compound, system, theory, remark, intensity-weighted harmonic frequency ΣI_iω_i/ΣI_i [cm^-1]
clean Si(111)-2×2 with adatoms, "band of the antisymmetric deformation of SnH3 bonded to Si (2 modes per cell) at the reacting site after the step SnH4(g) → SnH3* + H* (at an adatom and the nearest rest atom (bare Si and bare Si)), 1.5 nm² cell", DFT (PBEsol), the product may have lower forms, 682